Calculated properties

Within PBEsol on r²SCAN geometries, vacancy-mediated K diffusion in AlNi (Pm$\bar{3}$m) (substitutional on the Ni site, paired with a Ni vacancy, chemical potentials limited by the elemental phases or spontaneous vacancy formation, competing compounds neglected) (remark: the same calculation in r2SCAN missed its lab check; may not be converged with the cell's size; an upper bound; diffusion in real samples may be far faster) is found to have an activation energy of diffusion with equilibrium vacancies (Ni-rich) of 3.61 eV and an activation energy of diffusion with equilibrium vacancies (Al-rich) of 2.49 eV.
Ir migration by the vacancy mechanism in RuAl (Pm-3m) (on Al's site, paired with a vacancy of Al, rich limits set by the pure elements or spontaneous vacancies, ignoring other compounds) was studied in PBEsol on r²SCAN geometries (remark: the same calculation in r2SCAN missed its lab check; an upper bound; the vacancy wasn't relaxed in its final electronic state; diffusion in real samples may be far faster), where its activation energy of diffusion with equilibrium vacancies (Ru-rich) equals 5.58 eV and its activation energy of diffusion with equilibrium vacancies (Al-rich) equals 6.83 eV.
Within RPBE on r²SCAN geometries, Ag migration by the vacancy mechanism in V2AlC (P63/mmc) (on Al's site, paired with a vacancy of Al) (remark: the same calculation in r2SCAN missed its lab check; diffusion in real samples may be far faster) is found to have an activation energy of diffusion with equilibrium vacancies (against bulk Al) of 3.45 eV.